rev-vdW-DF2 run on AlH2(N(CH3)2) on the Al/Rh-terminated RhAl(110) surface finished: minimum bond length from adsorbed-species aluminum to surface rhodium = 2.43 Å, shortest aluminum-aluminum bond from adsorbate to surface = 2.92 Å, minimum bond length from adsorbed-species hydrogen to surface rhodium = 1.65 Å, d(Al–N) in the adsorbate = 1.78 Å, d(C–N) in the adsorbate = 1.46 Å, d_max(Al-H) within the adsorbate = 2.00 Å